First-principles data

According to DFT-PBEsol, Pd2PtCo3O6 (C2/m) has a mean distance from Pd to its 2 nearest neighbours of 1.989 Å and a mean distance from Pt to its 2 nearest neighbours of 1.977 Å.
According to DFT (LDA), PdPt2Co3O6 (C2/m) has a mean distance from Pd to its 2 nearest neighbours of 1.981 Å and a mean distance from Pt to its 2 nearest neighbours of 1.971 Å.